Within r2SCAN+rVV10//rev-vdW-DF2, an adlayer of CH3O on Ru(10-11) (0.93 nm² cell) (remark: lies above a mixture of thinner and denser layers in rev-vdW-DF2) is found to have a ΔE_f per adsorbate at θ = 11.9 nm⁻² (ref. CH4(g), H2O(g), H2(g)) of 1.13 eV.